First-principles data

According to HSE06+D3, Ga2TeS (space group P3m1) (P3m1 order with 17% unlike pairs) has an energy relative to the ordered P63mc structure of -0.397 meV/atom.